{"formula": "GaInCu2O4", "sg": "P-3m1", "case": "(0001) plane strained biaxially by +1.2%", "xc": "PBE+D4", "average volume per atom [A^3/atom]": 12.7}
{"formula": "LiNaI6O16", "sg": "P-4", "case": "pressurized to 10 GPa", "xc": "DFT (PBE)", "average volume per atom [A^3/atom]": 12.7}